a single W adatom on C11b WSi2(110) with mixed Si/W termination (unreconstructed) was studied in PBEsol (remark: the same calculation in r2SCAN missed its lab check on pure metals' adatoms; its lowest form is W on Si's site plus Si adatom; this ideal face wouldn't be stable in equilibrium; may not be converged with the cell's size), where its diffusion activation energy Q = E_f + E_m along [-110], stoichiometric crystal at 300 °C equals 4.06 eV and its effective diffusion barrier across [-110], formation energy plus migration barrier, stoichiometric crystal at 300 °C equals 4.03 eV.